Computed values

Within DFT (PBE), NbPtS6Sn (Cm) is found to have an electronic density of states near the Fermi level (within about 0.2 eV) of 0.403 states/eV per atom.

the Ga2In2K (100) surface (I4/mmm) (4.6 Å film) was studied in DFT (PBE) (remark: doubtful), where its electronic density of states near the Fermi level (within about 0.2 eV) equals 0.524 states/eV per atom.